When a neutral N vacancy (site 1 of 3) in monoclinic In2Al2N3P (Pm) (under -2.4% of biaxial strain in the (001) plane (on the ordered crystal's own axes), 32-atom cell, from the pure elements) is calculated with optB88-vdW (remark: doubtful: it includes the strain energy of another functional's geometry), the defect formation energy is -1.07 eV.